DFT results

Ag2AuAsCl6 (Fm-3m) / PET-MAD-S 1.6 (machine-learned potential) / volume: 25.1 Å³ per atom